{"formula": "gaseous GaClI", "case": "name: chloroiodogallium", "xc": "binary-encounter-Bethe (BEB) theory on Hartree-Fock orbitals with an ωB97M-V threshold", "remark": "not checked against measurements", "maximum total electron-impact ionization cross section [Å²]": 11.2, "electron kinetic energy at the ionisation cross-section peak (E_peak) [eV]": 61}
{"formula": "gaseous CF3Cl", "case": "name: chlorotrifluoromethane", "xc": "binary-encounter-Bethe (BEB) theory on Hartree-Fock orbitals with an ωB97M-V threshold", "maximum total electron-impact ionization cross section [Å²]": 6.92}